Within r²SCAN+rVV10, Na3TlBr4 (Pmmm) is found to have an enthalpy of formation of -1.55 eV per atom.